Calculated properties

PtTiSiGe (No. 26)
functional: DFT-PBE
softest optical mode frequency at q = 0 (negative if unstable): 80.98 1/cm

GaAlS3 (C2/m)
functional: DFT-PBEsol
softest optical mode frequency at q = 0 (negative if unstable): -29.90 1/cm